Within r2SCAN, YPd4Sn3 (Pm) is found to have an electrons per atom (filled shells, Sn 5p) of 2.6 and a band centre from the Fermi level (filled shells, Sn 5p) of -3.41 eV.